| crystal | symmetry | system | method | computed energy gap [eV] |
|---|---|---|---|---|
| CsVN2 | Fd-3m | - | HSE | 1.25 |
| MgLuNi₂P₂ | P3̄m1 | - | HSEsol | 0.00 |
| Zn3Al | Imm2 | - | GGA-PBEsol | 0.00 |
| Na2MgHgF6 | R3 | +1% uniaxial strain along [1-100], other dimensions held | r²SCAN | 3.61 |
| HgCd₂Zn₃Te₆ | P3m1 | - | evGW@r2SCAN | 1.38 |
| RbNaMgO₂ | C2/c | pressurized to 10 GPa | HSE12 | 5.55 |
| ZrTa₂C | Cmmm | (001) biaxial strain, ε = +1% | HSE | 0.00 |
| ZrPb3O8 | C222 | - | HSE | 2.07 |